Simulation summary

[PBEsol0] PbSe2Sn3Te2 [Cmmm, #65] (remark: doubtful: it includes the strain energy of another functional's geometry): energy of mixing from PbSn3Te4 and PbSn3Se4 in the Cmmm structure = 41.44 meV/atom